A 2D form of Pt4S4Te3Se was studied in PBEsol, where its mean distance to the nearest neighbour equals 2.484 Å, its height between the outermost atoms equals 2.664 Å, its lattice constant a equals 7.432 Å, its mean distance from Se to its 3 nearest neighbours equals 2.464 Å and its mean distance from Te to its 3 nearest neighbours equals 2.603 Å.